Computed values

ordered TaW₀.₅Mo₀.₅N₂ (P2/m), Vac_Mo⁰ center, 32-atom cell, chemical potentials of the pure elements; BEEF-vdW (remark: doubtful: it includes the strain energy of another functional's geometry); formation enthalpy: 0.17 eV
TaSn₄S₆Se₄ (P3m1), P_S center (site 6 of 6), substituted fraction x = 1/18; HSE06+D3(BJ); electronic density of states near the Fermi level (within about 0.4 eV): 0.217 states/eV per atom
Hf2CSi (P63/mmc); SOGGA; electronic density of states near the Fermi level (within about 0.4 eV): 0.337 states/eV per atom
Rb₂K₂BeAs₂, (11-20) film, ~8 Å thick, indexed on the ordered crystal's axes, outermost Be replaced by Fe; HISS; E_vac − E_CBM: 2.12 eV
SrMg5In6, (010) film, about 7 Å thick ({110} on the underlying tetragonal axes), with Ga for the outermost In; MGGAC; WF: 3.83 eV
MgBeGe₂P₄ (C2); r²SCAN; median energy of optical transitions: 4.756 eV; ΔE_mix vs. I4̄2d MgGeP₂ and I4̄2d BeGeP₂: 46.66 meV per atom
Hf3Ti2S4Se6, neutral Hf-on-Ti antisite (next to 4 S and 2 Se) in a sheet, 30-atom cell; PBEsol; WF: 5.39 eV
KNa₂VO₄ (I4̄2m); PBEsol; formation energy from the elements: -2.19 eV per atom
La₄SbAs₂Te (P2/m), Vac_Te⁰ center, 32-atom cell, chemical potentials of the pure elements; HSE06 (remark: doubtful: it includes the strain energy of another functional's geometry); formation enthalpy: 4.44 eV
Ag₄TeO₄S (P2₁3), Cd_Ag center (3-fold site), substituted fraction x = 1/16; r2SCAN+rVV10; substitution energy E_sub: -0.38 eV
RbKCdO₂ (I4mm), (100) surface plane, 8.0-Å-thick slab; HSE06; VBM depth below vacuum: 3.71 eV
CuAl2-type FeGe₂, Ni_Fe center, substituted fraction x = 1/8; LDA; electronic density of states near the Fermi level (within about 0.4 eV): 0.517 states/eV per atom; spin polarization around the Fermi energy: -17.89 %; net spin magnetic moment per cell: 8.208 μ_B; largest on-site spin moment: 1.742 μ_B